[DFT-r2SCAN] PbBVO5 (#144): magnetic moment = 0.0 μB per atom
[DFT-r2SCAN] PtNd2O4 (#65), on the lattice of Nd2NiO4: magnetic moment = 0.0 μB per atom
[PBE+U] Mn3SnO7 (#11): magnetic moment = 0.9 μB per atom
[DFT-PBEsol] Cd2CuMn (#123), -1.2% biaxial strain in the (001) plane: magnetic moment = 0.9 μB per atom
[DFT-PBE] Cu8NiLaMg2 (#194): magnetic moment = 0.0 μB per atom
[DFT-r2SCAN] Sr2HfRuO6 (I4/m): magnetic moment = 0.2 μB per atom
[DFT-PBEsol] Ni3CoO4 (#10): magnetic moment = 0.1 μB per atom
[DFT-PBE] AlAuMn2 (#47), -0.75% biaxial strain in the (001) plane: magnetic moment = 1.5 μB per atom
[DFT-HSE06] CdMnCl4, sheet, +2% uniaxial strain in its plane, at right angles to a shortest lattice vector: magnetic moment = 0.8 μB per atom
[DFT-PBE] Ga5CoTb (#123): magnetic moment = 0.8 μB per atom
[r²SCAN0] iron(III) vanadate-II (remark: not the ground state): magnetic moment = 0.8 μB per atom
[DFT-PBEsol] VFeSr2O6 (#123): magnetic moment = 0.3 μB per atom
[optB88-vdW] ReWSe4 (#187): magnetic moment = 0.0 μB per atom
[DFT-PBE] TiWCo4 (F-43m), -1% uniaxial strain along [110]: magnetic moment = 0.3 μB per atom
[rev-vdW-DF2] MoVSe4 (P-6m2): magnetic moment = 0.1 μB per atom
[WC] NiCoBr4, two-dimensional crystal, +2.25% biaxial strain in its plane: magnetic moment = 0.8 μB per atom
[revPBE] Co2TaNb (#123): magnetic moment = 0.9 μB per atom
[r²SCAN+D3(BJ)-ATM] potassium hexafluororhodate(IV) (#164): magnetic moment = 0.1 μB per atom
[DFT-PBE] β-cupric pyrophosphate (#12), at 12 GPa: magnetic moment = 0.0 μB per atom
[DFT-PBE] AlTa8TiC6 (#187): magnetic moment = 0.0 μB per atom
[DFT-PBE] Cr4Na4PAs3 (#25), +1.6% uniaxial strain along [001]: magnetic moment = 0.8 μB per atom
[WC] cobalt monoxide (#131) (remark: doubtful): magnetic moment = 0.2 μB per atom
[DFT-r2SCAN] TlCo6InO8 (I4/m): magnetic moment = 0.0 μB per atom
[DFT-PBE] Al7Cd3Co3 (#194): magnetic moment = 0.1 μB per atom
[PBE+rVV10L] FeCd2ClBr5 (#156): magnetic moment = 0.4 μB per atom
[DFT-r2SCAN] BaMnPBi (#139): magnetic moment = 0.0 μB per atom
[DFT-PBEsol] In2CuCoLi4 (#160), +1.5% biaxial strain in the (11-20) plane, other dimensions held: magnetic moment = 0.1 μB per atom
[DFT-r2SCAN] BiFe2Sr5O10 (#139): magnetic moment = 0.5 μB per atom
[DFT (LDA)] Co4Al3Fe (P4/mmm), +1% biaxial strain in the (100) plane: magnetic moment = 0.7 μB per atom
[PW91] In2EuSi2 (#99), +2.4% uniaxial strain along [001]: magnetic moment = 1.4 μB per atom
[PBE+U] PbCrLu3O8 (#63): magnetic moment = 0.1 μB per atom
[DFT-PBE] L12 Co3Ti: magnetic moment = 0.7 μB per atom